crystal; space group; system; functional; remark; formation energy above that of the most favorable O site, at the Al-rich extreme where the formation energy of a native defect falls to zero [eV]; formation energy above that of the most favorable O site, at the Zr-rich extreme where the formation energy of a native defect falls to zero [eV]; formation energy relative to the most stable O site, at the midpoint of the chemical potential range [eV]
zirconium trialuminide; Pm-3m; zirconium vacancy neighboring oxygen at an interstitial site; GGA-PBEsol; not checked against measurements; 0.00; 0.99; 0.32